Sc$_3$SnN$_2$ (P6$_3$/mmc), at 6 GPa | TPSS | average DOS within approximately ±0.4 eV of the Fermi level 0.239 states/eV per atom
Sr$_3$Fe$_2$O$_4$Br$_2$ (I4/mmm), on the lattice of Sr3Fe2O4Cl2 | DFT-r2SCAN | average DOS within approximately ±0.4 eV of the Fermi level 0.207 states/eV per atom | spin polarization near the Fermi level -64.55 % | modulus of rigidity (Hill average) 51.49 GPa | Hill-averaged Young's modulus 130.4 GPa | elastic stiffness coefficient c$_{11}$ 173.8 GPa | elastic stiffness coefficient c$_{12}$ 111.7 GPa